Calculated properties

As measured, unstrained HfO2 (phase not stated) has a smallest direct gap of 5.9 eV. DFT-PBEsol gives ferroelectric orthorhombic HfO2 (+2% strain along the [100] axis, no transverse cell relaxation) a theoretical smallest direct gap of 4.510 eV.